Calculated properties

With DFT (PBE), we obtain for VNiAs2 (Pmn21, No. 31) (-0.8% [100] uniaxial strain) a density of electronic states g(E) within roughly 0.2 eV on either side of the Fermi level of 0.524 states/eV per atom, a near-E_F spin polarization of -48.66 % and a maximum local spin moment of 0.982 μB.
With DFT (PBE), we obtain for Pb2SnS3 (Immm, No. 71) ((001) plane strained biaxially by +3%) a lowest optical phonon frequency at Γ (imaginary shown as negative) of -102.9 1/cm.
Calculations on LiSbS2 (P-3m1, No. 164) with DFT (PBEsol) yield a hole effective mass (harmonic mean over directions) of 0.661 mₑ, a modulus of rigidity (Hill average) of 26.00 GPa, a VRH Young's modulus of 66.06 GPa, an elastic constant C11 of 99.96 GPa and an elastic constant C12 of 35.41 GPa.
Calculations on VKRb2F7 (P4/mbm, No. 127) with PBE+U yield a lattice constant a of 8.274 Å and a c-axis length of 5.924 Å.
With DFT (PBE), we obtain for HfCuN2 (P3m1, No. 156) a calculated band gap E_g of 0.00 eV.
With PBE+D3, we obtain for GaN ((0001) plane strained biaxially by +2%) a mean electronic dielectric constant ε_∞ of 6.248 and a mean long-wavelength refractive index of 2.499. In experiments on unstrained GaN (P63mc), the electronic permittivity is 5.35. In experiments on unstrained GaN (wurtzite, P63mc), the refractive index is 2.35 (at 1000 nm).
With DFT (PBE), we obtain for ordered PbZr0.5Ti0.5O3 (P4/mmm, No. 123) (at a pressure of 9 GPa) (remark: doubtful) a CBM effective mass of 0.75 mₑ.
With DFT (PBEsol), we obtain for VNF (Cmmm, No. 65) (remark: not the ground state) a net magnetic moment μ of 0.33 Bohr magnetons per atom.